a Si dangling bond (backed by two Si and one O) with P in place of the Si near the interface of SiO2 on Si(001) (at a depth of 1.3 Å in the Si from interface 1) was studied in HSE06 (remark: one site in one model; shallow levels aren't counted), where its stable charge across the gap of Si equals 0.00 e.